Calculated properties

a-HfO₂, initial OH density 6.7 nm⁻², OH → Cl exchange 0.8 nm⁻², 1.20 nm² supercell; r²SCAN+rVV10 (remark: one patch of a glass that a learned potential made); number of cleaved back bonds in the supercell: 0.0